DFT results

ordered Ga0.5Al0.5As (#156), +1.2% biaxial strain in the (0001) plane
functional: GW (G0W0@PBEsol)
calculated minimum direct energy gap: 1.508 eV

SSeSn (#186)
functional: LDA
calculated minimum direct energy gap: 0.732 eV